Q: What does SG4 give for the (11-20) surface of CsRb4I5 (R-3m) (10.4 Å film)?
A: The CBM depth below vacuum is 1.61 eV.

Q: What does DFT (PBEsol) give for the (100) surface of Sr2CuGe2O7 (P-421m) (12.4 Å film)?
A: The CBM depth below vacuum is 4.31 eV.

Q: What does r2SCAN meta-GGA give for Cu incorporated on the Pt sublattice (site 1 of 4) in trigonal Pt7Rh4Ru (P-3m1, no. 164) (with 3.57% copper)?
A: The electronic DOS in a window of about ±0.4 eV centered on the Fermi energy is 1.424 states/eV per atom.

Task: estimate the HSE06 hybrid DFT result for the (0001) surface of hcp Ca (P63/mmc) (12.8 Å film) (remark: doubtful).
Answer: electronic DOS in a window of about ±0.2 eV centered on the Fermi energy 1.016 states/eV per atom

Q: What does rev-vdW-DF2 give for tetragonal PbCaBa (101) (P4/nmm, no. 129) (film 8.9 angstroms in thickness) (remark: doubtful: the gap is so narrow that the bands may be crossed or inverted)?
A: The calculated electronic band gap is 0.05 eV.

Task: estimate the r2SCAN meta-GGA result for the (001) surface of Na4UO5 (I4/m) (6.9 Å film).
Answer: CBM depth below vacuum 2.17 eV

Q: What does r2SCAN meta-GGA give for tetragonal Zn4MgS3Se2 (I-4m2, no. 119)?
A: The mean atomic volume is 21.4 A^3/atom.

Q: What does DFT-LDA give for a neutral Te-on-Sn antisite in orthorhombic SnPb3SeTe3 (Pmm2, no. 25) (relative to the pure elements, supercell of 32 atoms) (remark: doubtful)?
A: The formation enthalpy is 1.21 eV.

Task: estimate the HSE12s result for Sb incorporated on the Bi sublattice (next to 6 Hf) in trigonal Bi2ZrHf3P2 (P3m1, no. 156) (with 25% antimony).
Answer: electronic DOS in a window of about ±0.4 eV centered on the Fermi energy 0.246 states/eV per atom

Task: estimate the r2SCAN meta-GGA result for orthorhombic CoLuH3 (Cmcm, no. 63).
Answer: a 3.543 Å, unit-cell edge length b 10.79 Å and unit cell dimension c 4.421 Å

Task: estimate the optB88-vdW result for monoclinic Zn2PdAg3Ca4 (C2, no. 5) (remark: doubtful: it includes the strain energy of another functional's geometry).
Answer: E_form -0.45 eV/atom

Q: What does DFT (PBEsol) give for a neutral Te-on-Ti antisite in rhombohedral TiNa2TeO6 (R-3, no. 148) (relative to the pure elements, supercell of 40 atoms)?
A: The formation enthalpy is 7.43 eV.